Ba2CaAu in P4mm
functional: r²SCAN
nearest neighbours (Ca–Au): 3.15 Å
nearest neighbours (Ba–Au): 3.46 Å
nearest neighbours (Ba–Ba): 3.92 Å

Sc5N4 in R-3m, No. 166
functional: r²SCAN
mean Bader charge (Sc): 1.68 e
mean Bader charge (N): -1.93 e